First-principles data

HSE06 hybrid DFT run on LuTe (P-6m2), on the lattice of HfTe finished: N(E) within ~0.2 eV of EF = 0.753 states/eV per atom, mean Fermi velocity ⟨vF⟩ = 4.813 10⁵ m/s
r2SCAN+D3(BJ) run on SnBr4 (C2/c), at 8 GPa finished: conduction-band effective mass = 0.43 m_e